DFT results

| formula | symmetry | system | theory | remark | result |
|---|---|---|---|---|---|
| Nb4AlB | P4/mcc, tetragonal | (101) slab, 3.9 Å thin film | HSE06 | - | computed bandgap 0.00 eV |
| Ba2Rh2Zn | R-3m | (11-20) surface, 6.7 Å film | GAM | - | electronic density of states near the Fermi level (within about 0.2 eV) 0.750 states/eV per atom |
| Cd2BiSbO6 | R3, rhombohedral | - | HSE06 | - | computed bandgap 2.87 eV |
| GaB4P4Sb | I-4, tetragonal | neutral Sb-on-P antisite defect, 30-site supercell, all Δμ = 0 relative to the elemental phases | r²SCAN+D4 | doubtful: it includes the strain energy of another functional's geometry | defect formation energy 1.94 eV |
| Fe5Al | P4/mmm | In substituting for Al, 1 in 4 | PBEsol | - | lattice parameter along the a axis 2.838 Å; c-axis length 8.494 Å; average distance from the dopant site to its 14 nearest neighbors 2.704 Å; volume change per atom 2.968 % |
| Fe2MnGeN | I4/mcm | - | HSE06 | - | computed bandgap 0.00 eV |
| CaIn2SnBi2 | Pmc21 | - | PBEsol | - | mean atomic volume 29.5 Å3/atom |
| La2PbI2 | P-3m1, trigonal | neutral Pb-on-La antisite defect, simulation box of 35 atoms | rev-vdW-DF2 | - | computed HOMO-LUMO energy gap ΔEHL 0.000 eV |
| Ag3AuS2 | Ibam, orthorhombic | (010) slab, 6.3 Å thin film | MS1 | - | ionisation energy 4.99 eV |
| ScNb2B4 | Immm, orthorhombic | (100) slab, 7.8 Å thin film | PBEsol | - | specific surface energy 3.61 J/m2 |
| MgVO2 | I41/amd | Mo substituting for V, 1 in 8 | LC-ωPBE | - | computed maximum bandgap in the neighbourhood of the Fermi energy 7.299 eV; computed HOMO-LUMO energy gap ΔEHL 7.299 eV; total spin magnetic moment of the cell 1 Bohr magnetons; highest spin moment of any atom 2.389 Bohr magnetons |
| AgBSe2 | - | neutral Ag vacancy in a sheet, 32-atom cell | HSE06 | - | computed maximum bandgap in the neighbourhood of the Fermi energy 2.234 eV; computed HOMO-LUMO energy gap ΔEHL 0.000 eV |
| Ac2ZnMnO6 | C2/m, monoclinic | neutral vacancy on the O sublattice (site 1 of 2), simulation box of 30 atoms | r2SCAN | - | total spin magnetic moment of the cell 9.001 Bohr magnetons; highest spin moment of any atom 3.089 Bohr magnetons |
| NbWCrN3 | Cm | neutral Cr vacancy, 24-atom cell, from the pure elements | HSE06 | doubtful: it includes the strain energy of another functional's geometry | defect formation energy 1.25 eV |
| CrMnCoSi | F-43m, cubic | (110) slab, 4.0 Å thin film | WC | doubtful: it includes the strain energy of another functional's geometry | specific surface energy 3.14 J/m2 |
| BaCd2 | Imma, orthorhombic | (110) slab, 6.6 Å thin film | HSE06 | doubtful: it includes the strain energy of another functional's geometry | specific surface energy 0.59 J/m2 |
| ordered Sn0.125Ge0.75Si0.125 | I-4, tetragonal | - | GFN1-xTB (tight binding) | - | mean atomic volume 24.7 Å3/atom |
| BaV3O8 | R-3, rhombohedral | substitutional N impurity at the O site (3-fold site), on 1 of 24 sublattice sites | PBEsol | - | energy of substitution 3.15 eV |
| Sc2CuGa2 | C2/m | neutral Cu-on-Sc antisite (10-fold site), 30-atom cell | LDA | - | electronic density of states near the Fermi level (within about 0.4 eV) 0.644 states/eV per atom |
| Ba3Ag2Sn2 | - | (001)-oriented film, ca. 8 Å thick, in the ordered crystal's own setting | HSE06 | - | computed bandgap 0.00 eV |
| LaAl3O6 | C2/c, monoclinic | (001) slab, 8.2 Å thin film | r²SCAN+D3(BJ)-ATM | - | specific surface energy 1.86 J/m2 |
| Sc4SiAsS2 | P2/m, monoclinic | - | HSEsol | - | electronic density of states near the Fermi level (within about 0.4 eV) 0.220 states/eV per atom |
| Zr3NbCu2 | P4/mmm, tetragonal | substitutional Sc impurity at the Nb site, on 1 of 4 sublattice sites | HSE06 | - | electronic density of states near the Fermi level (within about 0.4 eV) 0.873 states/eV per atom |
| LaCuGa | P31m, trigonal | substitutional Mg impurity at the Cu site (next to 3 Ga and 6 La), on 1 of 18 sublattice sites | r2SCAN | - | energy of substitution 0.91 eV |